HSE06 gives the (110) surface plane of Heusler AlPd₂Ti in Fm-3m, no. 225 (15.3 Å thick film) an E_vac − EF of 4.26 eV.

HSE03+SOC gives a 2D sheet of rhombohedral TaTe₂ (tantalum(IV) telluride) in R3m, no. 160 (3L) an E_vac − EF of 5.01 eV.

LDA gives the (0001) surface of Ti3Nb2Al2 in R-3m (6.7 Å film) an E_vac − EF of 3.51 eV.

r2SCAN+rVV10 gives the (100) surface plane of tetragonal AlInPd₂Ba in P4/nmm, no. 129 (6.8 Å thick film) an E_vac − EF of 3.49 eV.

LDA gives the (010) surface plane of monoclinic Al₂GaCa₂ in C2/m, no. 12 (8.9 Å thick film) an E_vac − EF of 3.53 eV.

HSE06 gives the (010) surface plane of monoclinic In₅Ag₁₂Au₂ in C2/m, no. 12 (7.7 Å thick film) an E_vac − EF of 4.29 eV.

HSE06 gives the Zr_{Ti}[0] defect in a sheet of Ti₃ZrTe₈ (periodic cell with 36 atoms) an E_vac − EF of 4.83 eV.

PBEsol gives the (100) surface plane of orthorhombic Cu₂Ti in Cmcm, no. 63 (3.9 Å thick film) an E_vac − EF of 4.80 eV.

r2SCAN gives the (110) surface of MgAuIn in F-43m (11.4 Å film) an E_vac − EF of 4.10 eV.

PBEsol predicts that the (10-10) surface plane of hexagonal AlAgZr in P-62m, no. 189 (17.6 Å thick film) has an E_vac − EF of 3.80 eV.

PBEsol gives the (101) surface plane of tetragonal Mo₅Ta₄Ti in P4/mmm, no. 123 (9.4 Å thick film) an E_vac − EF of 4.00 eV.

PBEsol predicts that the (10-11) surface plane of rhombohedral Rh₂Cr₂C in R-3m, no. 166 (7.0 Å thick film) has an E_vac − EF of 4.69 eV.

vdW-DF2 predicts that the (110) surface plane of monoclinic RhIr₂La₄ in C2/m, no. 12 (12.2 Å thick film) has an E_vac − EF of 2.25 eV.

HSE06 predicts that the (100) surface plane of orthorhombic Ba₃SiCl₂ in Immm, no. 71 (7.0 Å thick film) (remark: doubtful) has an E_vac − EF of 1.84 eV.

LDA gives the (010) surface plane of monoclinic SnAuPd₄ in C2/m, no. 12 (7.9 Å thick film) an E_vac − EF of 5.04 eV.

HSE06 gives the (010) surface plane of monoclinic ZnAgNiLa₂ in P2₁/m, no. 11 (4.5 Å thick film) an E_vac − EF of 2.83 eV.

SG4 predicts that the (110) surface plane of tetragonal Al₅Rh₄Ta in P4/mmm, no. 123 (6.2 Å thick film) has an E_vac − EF of 4.58 eV.

v2-sregTM gives the (100) surface plane of tetragonal CuPt₂Co in I4/mmm, no. 139 (5.7 Å thick film) an E_vac − EF of 5.15 eV.

HSEsol gives the (110) surface plane of monoclinic Cu₅Mg in C2/m, no. 12 (10.0 Å thick film) an E_vac − EF of 4.39 eV.

r2SCAN predicts that the (110) surface plane of tetragonal Co₂Zr₃Mg in P4/mmm, no. 123 (4.3 Å thick film) has an E_vac − EF of 3.56 eV.

PBEsol predicts that the (10-10) surface plane of hexagonal BiMg₅ in P-62m, no. 189 (19.2 Å thick film) has an E_vac − EF of 3.48 eV.

HSE12 gives the (001) surface plane of orthorhombic Pt₃Ti₂ in Cmcm, no. 63 (9.2 Å thick film) an E_vac − EF of 4.58 eV.

HSE06 gives the (100) surface plane of tetragonal Al₂Cu₂Ca in P4/nmm, no. 129 (4.1 Å thick film) (remark: doubtful) an E_vac − EF of 3.48 eV.

r2SCAN predicts that a (101) surface slab of Sn₂Ni₄Sr (~8 Å thick, outermost Ni replaced by Pd) has an E_vac − EF of 3.61 eV.

PBEsol predicts that the (100) surface of Ca3Cu2Al7 in C2/m (4.5 Å film) has an E_vac − EF of 3.75 eV.

BEEF-vdW predicts that the (001) surface plane of orthorhombic AuPd₂Zr₂ in Cmcm, no. 63 (7.3 Å thick film) has an E_vac − EF of 4.16 eV.

HSE06 predicts that the (110) surface plane of tetragonal AlCoTa₄ in P4/mcc, no. 124 (8.8 Å thick film) has an E_vac − EF of 4.06 eV.

r2SCAN predicts that the V_{Rh}[0] defect in a sheet of GeRhTe₃ (periodic cell with 30 atoms) (remark: doubtful: a missing or small moment may come from starting with too little spin, or none) has an E_vac − EF of 5.13 eV.

HSE06 predicts that the (110) surface plane of tetragonal Al₂NiTa in P4/mmm, no. 123 (4.0 Å thick film) has an E_vac − EF of 4.38 eV.

r2SCAN gives the (100) surface plane of monoclinic Ag₂Pd₅ in C2/c, no. 15 (12.3 Å thick film) an E_vac − EF of 4.84 eV.

r2SCAN+SOC gives the (110) surface plane of tetragonal RuMo₈ in I4/mmm, no. 139 (19.8 Å thick film) an E_vac − EF of 4.79 eV.

LDA predicts that a (001) film of Pt6Ni2Al (about 8 Å thick (on the ordered crystal's own axes)) has an E_vac − EF of 5.62 eV.